DFT results

Calculations on a (112̄0) slab of SrAl₂Si₂ [P3̄m1, #164] (8.4 Å thick) with WC yield an ionisation energy of 3.65 eV.
Calculations on a (110) slab of HZO (HfZrO₄) [I4₁/a, #88] (3.6 Å thick) with PBE yield an ionisation energy of 6.21 eV.